First-principles data

## clean W(110) surface, surface W atom (bonded to 10 W, and to N, C and Si of the adsorbate; 0.1 Å above the adsorbate-free surface's top heavy atom) beside reacted SiH(NMe2)3 (split into C6H18N3Si (on W) and H (on W)), coverage = 0.88/nm2
RPBE ΔSCF on r²SCAN+rVV10 geometries results
remark: its lab check passed, but had no case like this; other products may be lower
binding energy Eb of the tungsten 4f7/2 level with respect to the Fermi energy after calibration to one experimental line: 31.43 eV
W 4f7/2 BE shift from the substrate signal: 0.04 eV